First-principles data

* Ba4Tm6O13 [Iba2, #45]: r2SCAN G 55 GPa, elastic modulus (E) 141 GPa
* Th2CN [P4/mmm], (001) surface: r2SCAN E_surf 0.98 J/m²
* PbNiF6 [R-3]: r2SCAN G 27 GPa, elastic modulus (E) 63 GPa
* NiTe2O5 [Pnma]: r2SCANh formation energy -1.17 eV/atom
* CaNi2F6 [P-31m, #162], (11-20) facet: r2SCAN+U E_surf 0.80 J/m²
* IGZO (ZnInGaO4) [R3m, #160]: r2SCAN's bands fitted to HSE06's (with spin-orbit coupling) HSE06+SOC band gap of the bands used 3.00 eV
* Ag2P3 [C2/m, #12], (010) facet: r2SCAN E_surf 0.66 J/m²
* Hf4GaC2 [Cmcm, #63]: anisotropic Eliashberg theory in r2SCAN T_c (anisotropic Eliashberg, r2SCAN) 0.3 K
* Sc6Zr2N [C2/c, #15], (010) facet: r2SCAN E_surf 1.23 J/m²
* Sc3Ru2Au [P-3m1, #164]: r2SCAN formation energy -0.71 eV/atom
* Bi2AsSe [R-3m, #166]: HSE06, intrinsic part, bands filled at 300 K spin Hall conductivity σ_SH from the HSE06 hybrid functional 257 ħ/e S/cm, σ_SH (HSE06, spin ∥ spin current) 46 ħ/e S/cm
* GeV3O9 [P4/ncc, #130]: derived from Berry phases for the Born charges (r2SCAN+U) maximum principal value of the vanadium Born effective charge tensor 4.69 e